Calculated properties

Compound	System	Functional	Remark	Result
amorphous Al$_{2}$O$_{3}$ film surface with an areal OH density of 7.2/nm²	reaction MeSH → SMe* + H* (by S-H scission; MeSH = methanethiol), 1.11 nm² cell, gas at 10 Pa	transition-state theory on optB88-vdW//r2SCAN+rVV10	r2SCAN+rVV10 missed its lab check on sticking probabilities; one patch of a glass that a learned potential made; the product can fall back, so it assumes a further step that takes 1 s; the slab has a lower form; with estimated vibrations	log10 of net reaction events per site per second at 150 °C, disregarding competing reactions -8.3; log10 of net reaction events per site per second at 250 °C, disregarding competing reactions -9.1; log10 of net reaction events per site per second at 350 °C, disregarding competing reactions -9.6; log10 of net reaction events per site per second at 450 °C, disregarding competing reactions -9.9
methylated amorphous SiO2 (a model of SiOCH), with 2.8 Si-CH3 and 1.4 OH per nm², carrying the product of O-H* + Ru(EtCp)2 → O-Ru(EtCp)* + EtCpH	reaction Ru(EtCp)* + H2 → RuH(EtCp)* + H* (with that H on an atom that held the fragment), 1.45 nm² cell, gas at 10 Pa	transition-state theory on optB88-vdW//r2SCAN+rVV10	not checked against measurements; one patch of a glass that a learned potential made; the precursor's own reaction is doubtful; the product can fall back, so it assumes a further step that takes 1 s; the slab may have a lower form	log10 of net reaction events per site per second at 150 °C, disregarding competing reactions -17.9; log10 of net reaction events per site per second at 250 °C, disregarding competing reactions -16.4; log10 of net reaction events per site per second at 350 °C, disregarding competing reactions -15.4; log10 of net reaction events per site per second at 450 °C, disregarding competing reactions -14.7
bare Ru(0001)	reaction Ru(chd)(CO)3 → Ru(chd)(CO)2* + CO* (Ru(chd)(CO)3 = tricarbonyl(1,3-cyclohexadiene)ruthenium) at a full inhibitor layer of ethanol (bound by EtOH → C2H5O* + ½ H2; 5.7 per nm²), 1.57 nm² cell, gas at 10 Pa	transition-state theory on r2SCAN+rVV10	not checked against measurements; a spectator ligand has slipped on or left its metal; from a constrained structure, not a true saddle; the inhibitors move aside, over an unknown barrier; the top may be a constrained point on the way into the layer; with estimated vibrations	log10 of net reaction events per site per second at 150 °C, disregarding competing reactions -6.4; log10 of net reaction events per site per second at 250 °C, disregarding competing reactions -5.6; log10 of net reaction events per site per second at 350 °C, disregarding competing reactions -5.0
a-Si$_{3}$N$_{4}$ slab terminated by NH$_{2}$ (4.3 nm⁻²) and NH (4.3 nm⁻²)	reaction [C2H3O2]* + MoF6 → F* + [C2H3O2]MoF5 at a full inhibitor layer of acetic acid (bound by AcOH + NH2* → C2H3O2* + NH3; 4.3 per nm²), 1.16 nm² cell, gas at 10 Pa	transition-state theory on rev-vdW-DF2//r2SCAN+rVV10	not checked against measurements; from a constrained structure, not a true saddle; its edge-sharing tetrahedra may be unusually reactive; one patch of a glass that a learned potential made; the slab has a lower form; with estimated vibrations	log10 of net reaction events per site per second at 250 °C, disregarding competing reactions -8.2; log10 of net reaction events per site per second at 400 °C, disregarding competing reactions -6.4; log10 of net reaction events per site per second at 550 °C, disregarding competing reactions -5.3
clean (110) surface of tungsten	reaction [C5H14NSi]* + Mo(MeCp)(CO)2(NO) → MeCp* + [C5H14NSi]Mo(CO)2(NO)* (Mo(MeCp)(CO)2(NO) = dicarbonyl(methylcyclopentadienyl)(nitrosyl)molybdenum) at a full inhibitor layer of (dimethylamino)trimethylsilane (bound by SiMe3(NMe2) → SiC5H14N* + ½ H2; 2.0 per nm²), 1.48 nm² cell, gas at 10 Pa	transition-state theory on r2SCAN+rVV10	not checked against measurements; from a constrained structure, not a true saddle; the final products' energy is unknown; with estimated vibrations	log10 of net reaction events per site per second at 150 °C, disregarding competing reactions -39.1; log10 of net reaction events per site per second at 250 °C, disregarding competing reactions -32.6; log10 of net reaction events per site per second at 350 °C, disregarding competing reactions -28.2
amorphous HfO$_{2}$ film surface with an areal OH density of 6.7/nm²	reaction O-H* + HfCp(NMe2)3 → O-Hf(C5H5)(NMe2)2* + HNMe2 (HfCp(NMe2)3 = (cyclopentadienyl)tris(dimethylamido)hafnium) at a full inhibitor layer of aniline (bound by aniline + OH* → C6H6N* + H2O; 4.2 per nm²), less one molecule per cell,, 1.19 nm² cell, gas at 10 Pa	transition-state theory on HSE06-D3(BJ)//r2SCAN+rVV10	not checked against measurements; a surface atom is drawn up, over an unknown barrier; an unconfirmed saddle; one patch of a glass that a learned potential made; with estimated vibrations	log10 of net reaction events per site per second at 150 °C, disregarding competing reactions -15.5; log10 of net reaction events per site per second at 250 °C, disregarding competing reactions -13.5; log10 of net reaction events per site per second at 350 °C, disregarding competing reactions -12.2
clean (110) surface of molybdenum	reaction Zr(NMe2)4 → C8H23N4Zr* + H* (by C-H scission; Zr(NMe2)4 = tetrakis(dimethylamido)zirconium), 1.12 nm² cell, gas at 10 Pa	transition-state theory on optB88-vdW//r2SCAN+rVV10	r2SCAN+rVV10 missed its lab check on sticking probabilities; crowded by its periodic images; with estimated vibrations	log10 of net reaction events per site per second at 150 °C, disregarding competing reactions 4.2; log10 of net reaction events per site per second at 250 °C, disregarding competing reactions 4.1; log10 of net reaction events per site per second at 350 °C, disregarding competing reactions 4.1; log10 of net reaction events per site per second at 450 °C, disregarding competing reactions 4.1